Sr2ZrSnO6 (space group No. 83) / HSE06@PBE / calculated electronic band gap: 4.82 eV
ScAlN2 (space group No. 156), at 15 GPa / PBEsol / calculated electronic band gap: 1.56 eV